Computed values

* interstitial H near the interface of SiO2 on Si(001) under 1.5% biaxial tension, bonded to 2 Si (charge +1) or 1 Si (charge -1), 8.2 Å into Si from interface 1: HSE (remark: one site in one model) M<sub>tot</sub> (spin) for charge state -1 0.00 μB, H–Si bond length, the shortest bond of the H atom, in charge state -1 1.676 Å, IAO-based partial atomic charge on H at total charge -1 -0.23 e
* an O vacancy with 2 N in place of 2 O beside it near the interface of amorphous Al2O3 on amorphous InGaZnO4, 2.0 Å into the amorphous Al2O3 from interface 1: HSE (remark: one site in one model) M<sub>tot</sub> (spin) for charge state 0 0.00 μB
* an O vacancy with added 2 F near the interface of amorphous HfO2 on amorphous InGaZn4O7, 0.2 Å into the amorphous HfO2 from interface 1: HSE (remark: one site in one model) M<sub>tot</sub> (spin) for charge state 0 0.00 μB
* H_i near the a-Al<sub>2</sub>O<sub>3</sub>/a-InGaZn<sub>4</sub>O<sub>7</sub> interface, z = 6.9 Å into a-InGaZn<sub>4</sub>O<sub>7</sub> (z = 0 at interface 2), nearest bonded atoms 1 O at q = +1, 1 In and 1 Zn at q = -1: HSE (remark: one site in one model) M<sub>tot</sub> (spin) for charge state -1 0.00 μB, H–Zn bond length, the shortest bond of the H atom, in charge state -1 1.803 Å, IAO-based partial atomic charge on H at total charge -1 -0.36 e
* an N vacancy near the interface of Si2N2O on Si(001), 3.2 Å into the amorphous Si2N2O from interface 2, at a site bonded to 3 Si: HSE (remark: one site in one model) M<sub>tot</sub> (spin) for charge state 0 1 μB, shortest Si···Si separation across the vacancy, charge state 0 2.50 Å, peak single-atom spin from Hirshfeld population analysis, on Si, in the 0 charge state 0.45 μB
* an O vacancy near the interface of HfSiO4 on Si(001), 5.7 Å into the amorphous HfSiO4 from interface 2, the lower (001) face of Si against HfSiO4, at a site bonded to 2 Si: HSE (remark: one site in one model) M<sub>tot</sub> (spin) for charge state 0 0.00 μB, shortest Si···Si separation across the vacancy, charge state 0 2.39 Å
* Si dangling bond (backed by three N) near the interface of SiO2 on Si3N4 (model 2), z = 2.4 Å into amorphous Si<sub>3</sub>N<sub>4</sub>, with z = 0 at interface 2: HSE (remark: one site in one model) M<sub>tot</sub> (spin) for charge state +1 0.00 μB, Si–N bond length, the shortest bond of the Si atom, in charge state +1 1.687 Å, IAO-based partial atomic charge on Si at total charge +1 1.52 e
* Te-for-Mo substitution in a freestanding 2H-phase MoTe<sub>2</sub> monolayer: HSE (remark: may be a broken-symmetry spin state; such sites, shapes and spins missed their lab check) net spin magnetic moment (q = -1) 1 μB, net spin magnetic moment (q = -2) 0.0 μB
* near-interface V_O, monoclinic HfO<sub>2</sub>(001) on amorphous SiO<sub>2</sub>, interface 1, depth 3.4 Å into a-SiO<sub>2</sub>, 2 silicon neighbors: HSE (remark: one site in one model) M<sub>tot</sub> (spin) for charge state 0 0.00 μB, shortest Si···Si separation across the vacancy, charge state 0 2.60 Å
* near-interface Si dangling bond (back bonds: 2 N, 1 O) in Si<sub>4</sub>O<sub>5</sub>N<sub>2</sub> on Si(001), z = 4.1 Å into amorphous Si<sub>4</sub>O<sub>5</sub>N<sub>2</sub>, with z = 0 at interface 1: HSE (remark: one site in one model) M<sub>tot</sub> (spin) for charge state -1 0.00 μB, Si–O bond length, the shortest bond of the Si atom, in charge state -1 1.725 Å, IAO-based partial atomic charge on Si at total charge -1 0.69 e
* V_O with added H near the a-SiO<sub>2</sub>/a-InGaZnO<sub>4</sub> interface (model 2), z = 3.4 Å into amorphous InGaZnO<sub>4</sub>, with z = 0 at interface 2: HSE (remark: one site in one model; the passivant doesn't stay bonded at the defect; its depth differs with its charge) M<sub>tot</sub> (spin) for charge state +3 0.00 μB, H–O bond length, the shortest bond of the H atom, in charge state +3 0.967 Å, IAO-based partial atomic charge on H at total charge +3 0.40 e
* Si dangling bond (backed by two Si and one O) with Sb in place of the Si near the interface of HfO2 on Si(001), 0.5 Å deep in Si, interface 1, top HfO<sub>2</sub>/Si(001) interface: HSE (remark: one site in one model) M<sub>tot</sub> (spin) for charge state -1 1 μB, Sb–Si bond length, the shortest bond of the Sb atom, in charge state -1 2.553 Å, IAO-based partial atomic charge on Sb at total charge -1 0.13 e, peak single-atom spin from Hirshfeld population analysis, on Sb, in the -1 charge state 0.66 μB
* DB_In (back bonds to 2 P + 1 O) near the Al<sub>2</sub>O<sub>3</sub>/InP interface on the In-terminated (001) face of InP, 0.4 Å into the InP from interface 1, its upper cation-terminated (001) face against Al<sub>2</sub>O<sub>3</sub>: HSE (remark: one site in one model) M<sub>tot</sub> (spin) for charge state +1 0.00 μB, In–O bond length, the shortest bond of the In atom, in charge state +1 2.072 Å, IAO-based partial atomic charge on In at total charge +1 0.74 e
* an O vacancy near the interface of amorphous Al2O3 on β-Ga2O3(-201), 5.4 Å into the amorphous Al2O3 from interface 2, at a site bonded to 3 Al: HSE (remark: one site in one model) M<sub>tot</sub> (spin) for charge state 0 0.00 μB, shortest Al···Al separation across the vacancy, charge state 0 2.63 Å
* I-for-S substitution in a freestanding 2H-phase WS<sub>2</sub> monolayer: HSE (remark: the spin is unsure; such sites, shapes and spins missed their lab check) net spin magnetic moment (q = -1) 2 μB
* interstitial H near the interface of fully strained Si<sub>0.5</sub>Ge<sub>0.5</sub> on Si(001), bonded to 2 Si (charge +1) or 1 Si (charge -1), 6.8 Å into Si from interface 1: HSE (remark: one site in one model) M<sub>tot</sub> (spin) for charge state -1 0.00 μB, H–Si bond length, the shortest bond of the H atom, in charge state -1 1.714 Å, IAO-based partial atomic charge on H at total charge -1 -0.24 e